With r2SCAN+U, we obtain for NiNb2O6 (Pbcn) (remark: the magnetic order is undecided) a largest atomic moment of 1.70 μB, a magnetisation of 0.23 T and a lead of parallel spins over the best other order of 0.0 meV per magnetic atom.
With r2SCAN meta-GGA, we obtain for the (001) facet of Sc<sub>2</sub>Te<sub>3</sub> (Fddd) a surface energy of 0.36 J/m2.